Calculated properties

monoclinic Ba₂CoTaO₆ (No. 15) was studied in r2SCAN+U, where its site magnetic moment (max.) equals 3.00 μB, its μ_0M_s equals 0.00 T and its energy by which FM order is favored over the best competing order equals -28 meV per magnetic atom.
Within DFT-r2SCAN, rhombohedral Zn<sub>3</sub>MnTe<sub>4</sub> (R3m) is found to have a site magnetic moment (max.) of 4.33 μB, a μ_0M_s of 0.00 T and an energy by which FM order is favored over the best competing order of -94 meV per magnetic atom.
Within DFT-PBE, cubic Ba<sub>2</sub>CrOsO<sub>6</sub> (Fm-3m) is found to have a site magnetic moment (max.) of 2.06 μB and a μ_0M_s of 0.00 T.
Within DFT-r2SCAN, rhombohedral ordered Na<sub>0.5</sub>Li<sub>0.5</sub>OsO<sub>3</sub> (R32) is found to have a site magnetic moment (max.) of 0.96 μB, a μ_0M_s of 0.00 T and an energy by which FM order is favored over the best competing order of -175 meV per magnetic atom.
triclinic Na<sub>5</sub>Co<sub>2</sub>F<sub>12</sub> (P1) was studied in r2SCAN+U (remark: the magnetic order is undecided), where its site magnetic moment (max.) equals 3.13 μB, its μ_0M_s equals 0.15 T and its energy by which FM order is favored over the best competing order equals -1 meV per magnetic atom.
Within DFT-r2SCAN, trigonal Cs<sub>4</sub>Ni<sub>2</sub>Co<sub>2</sub>O<sub>9</sub> (P-3m1) is found to have a site magnetic moment (max.) of 2.68 μB and a μ_0M_s of 0.00 T.
ZrMn2Ge2 (I4/mmm) was studied in DFT-r2SCAN, where its site magnetic moment (max.) equals 2.64 μB, its μ_0M_s equals 0.73 T, its absolute spin polarisation at the Fermi level equals 4 % and its energy by which FM order is favored over the best competing order equals 4.4 meV per magnetic atom.
monoclinic YbSbO<sub>4</sub> (P2/c) was studied in DFT-r2SCAN, where its site magnetic moment (max.) equals 0.93 μB, its μ_0M_s equals 0.00 T and its energy by which FM order is favored over the best competing order equals -1 meV per magnetic atom.
GdPtP (P-6m2) was studied in DFT-r2SCAN, where its site magnetic moment (max.) equals 7.09 μB, its μ_0M_s equals 1.45 T, its absolute spin polarisation at the Fermi level equals 16 % and its energy by which FM order is favored over the best competing order equals 22 meV per magnetic atom.
Within DFT-r2SCAN, triclinic Sr<sub>2</sub>NiTeO<sub>6</sub> (P-1) is found to have a site magnetic moment (max.) of 1.65 μB, a μ_0M_s of 0.00 T and an energy by which FM order is favored over the best competing order of -32 meV per magnetic atom.
Within DFT-r2SCAN, Mn2Ge (P63/mmc) is found to have a site magnetic moment (max.) of 3.83 μB, a μ_0M_s of 0.00 T, an absolute spin polarisation at the Fermi level of 0.0 % and an energy by which FM order is favored over the best competing order of -66 meV per magnetic atom.
orthorhombic GdO(OH) (Pmn2<sub>1</sub>) was studied in r2SCAN+rVV10, where its site magnetic moment (max.) equals 6.84 μB, its μ_0M_s equals 0.00 T and its energy by which FM order is favored over the best competing order equals -2 meV per magnetic atom.